Calculated properties

PET-OMat-S (machine-learned potential) gives Nb3VSi2Sn2 [No. 187] a frequency of the lowest Γ-point optical mode (negative values denote imaginary frequencies) of 52.54 cm-1.
EAM (force field) gives WCoNi6 [P4/mmm] a frequency of the lowest Γ-point optical mode (negative values denote imaginary frequencies) of 128.1 cm-1.
PET-OMat-S (machine-learned potential) predicts that TaTiVGe3 [No. 44] has a frequency of the lowest Γ-point optical mode (negative values denote imaginary frequencies) of -59.19 cm-1.
DFT-LDA gives CdSn2S3 [No. 139] a frequency of the lowest Γ-point optical mode (negative values denote imaginary frequencies) of 16.46 cm-1.
PET-OMat-S (machine-learned potential) predicts that HgCd2ZnS4 [No. 121] has a frequency of the lowest Γ-point optical mode (negative values denote imaginary frequencies) of 45.62 cm-1.
MACE-MPA-0 (machine-learned potential) predicts that V4Fe2NiPtSn4 [I-4] has a frequency of the lowest Γ-point optical mode (negative values denote imaginary frequencies) of 67.60 cm-1.
PET-OMAD-S (machine-learned potential) predicts that Al4Ba [No. 139] (+1.5% biaxial strain parallel to (001), zero out-of-plane strain) has a frequency of the lowest Γ-point optical mode (negative values denote imaginary frequencies) of 66.42 cm-1.
GGA-PBEsol gives LaRu3B2 [P6/mmm] a frequency of the lowest Γ-point optical mode (negative values denote imaginary frequencies) of 75.80 cm-1.
MACE-MPA-0 (machine-learned potential) gives BaBiCuS3 [Cmcm] a frequency of the lowest Γ-point optical mode (negative values denote imaginary frequencies) of 30.60 cm-1.
rVV10 gives C12H8AuN5O3 [C2] a frequency of the lowest Γ-point optical mode (negative values denote imaginary frequencies) of -27.90 cm-1.
MACE-MPA-0 (machine-learned potential) gives La6C2SnSb [Fm-3m] a frequency of the lowest Γ-point optical mode (negative values denote imaginary frequencies) of -59.51 cm-1.
SevenNet-l3i5 (machine-learned potential) predicts that Al3Co2Mn [No. 123] has a frequency of the lowest Γ-point optical mode (negative values denote imaginary frequencies) of 137.2 cm-1.
SevenNet-l3i5 (machine-learned potential) predicts that AlNiCoNb [No. 216] has a frequency of the lowest Γ-point optical mode (negative values denote imaginary frequencies) of -45.45 cm-1.
SevenNet-l3i5 (machine-learned potential) gives MnPbC2O6 [No. 166] a frequency of the lowest Γ-point optical mode (negative values denote imaginary frequencies) of -166.7 cm-1.
PET-MAD-S 1.6 (machine-learned potential) gives Mg4S2SeTe [No. 121] a frequency of the lowest Γ-point optical mode (negative values denote imaginary frequencies) of 95.74 cm-1.
EAM (force field) gives AlCu2Co3 [No. 12] (remark: doubtful: it relaxed to a cell whose proportions differ from the given one's by over 8%) a frequency of the lowest Γ-point optical mode (negative values denote imaginary frequencies) of 108.1 cm-1.
GGA-PBEsol gives In3Pd2Gd [No. 191] a frequency of the lowest Γ-point optical mode (negative values denote imaginary frequencies) of -40.21 cm-1.
EAM (force field) gives Cu15Pd [No. 187] a frequency of the lowest Γ-point optical mode (negative values denote imaginary frequencies) of 56.21 cm-1.
PET-OMAD-S (machine-learned potential) gives Sn2Mg2S3Se [No. 166] a frequency of the lowest Γ-point optical mode (negative values denote imaginary frequencies) of 61.47 cm-1.
MACE-MPA-0 (machine-learned potential) predicts that PbAg8 [No. 139] has a frequency of the lowest Γ-point optical mode (negative values denote imaginary frequencies) of 57.26 cm-1.
PET-MAD-S 1.6 (machine-learned potential) predicts that Al2Pd5Mg [No. 139] has a frequency of the lowest Γ-point optical mode (negative values denote imaginary frequencies) of 97.12 cm-1.
GGA-PBEsol predicts that Ag6AuZnSc4 [No. 107] has a frequency of the lowest Γ-point optical mode (negative values denote imaginary frequencies) of 48.67 cm-1.
PET-OMat-S (machine-learned potential) predicts that InAg2Au2 [No. 15] has a frequency of the lowest Γ-point optical mode (negative values denote imaginary frequencies) of 43.76 cm-1.
MACE-MPA-0 (machine-learned potential) gives Ta3Ni4Cu [Pmmm] a frequency of the lowest Γ-point optical mode (negative values denote imaginary frequencies) of 72.82 cm-1.
PET-OMat-S (machine-learned potential) gives ZnCd3STe3 [No. 160] a frequency of the lowest Γ-point optical mode (negative values denote imaginary frequencies) of 24.60 cm-1.
PET-OMat-S (machine-learned potential) predicts that IrRu3Zr2Si2Ge [No. 38] has a frequency of the lowest Γ-point optical mode (negative values denote imaginary frequencies) of 68.61 cm-1.
SevenNet-l3i5 (machine-learned potential) gives Al6PtRh5 [No. 65] a frequency of the lowest Γ-point optical mode (negative values denote imaginary frequencies) of 62.66 cm-1.
MACE-MPA-0 (machine-learned potential) gives BiWTi2Zr4 [No. 38] a frequency of the lowest Γ-point optical mode (negative values denote imaginary frequencies) of 49.94 cm-1.
HSE gives PtPdSi2 [No. 26] a frequency of the lowest Γ-point optical mode (negative values denote imaginary frequencies) of 52.12 cm-1.
r²SCAN gives GeC (germanium carbide) [No. 156] (at a pressure of 20 GPa) a frequency of the lowest Γ-point optical mode (negative values denote imaginary frequencies) of 103.5 cm-1.
HSE predicts that InGaAlSb3 [Cm] (+3% uniaxial strain along [001], other dimensions held) has a frequency of the lowest Γ-point optical mode (negative values denote imaginary frequencies) of 53.50 cm-1.
GGA-PBEsol gives MoSc6O12 [No. 148] a frequency of the lowest Γ-point optical mode (negative values denote imaginary frequencies) of 125.0 cm-1, a mean clamped-ion dielectric constant of 5.656, an orientationally averaged refractive index in the long-wavelength limit of 2.378 and an extraordinary minus ordinary refractive index of -0.053.